Simulation summary

With PBEsol, we obtain for RbO4Cl (P42/nmc) a static k value of 5.4.
With PBEsol, we obtain for Al₃PAsSb (P3m1) (remark: doubtful) a static k value of 12.1.
Calculations on Ga₄AlBN₆ (R3) with PBEsol yield a static k value of 10.3.
With PBEsol, we obtain for B₆NP₅ (Pmm2) (remark: doubtful) a static k value of 10.8.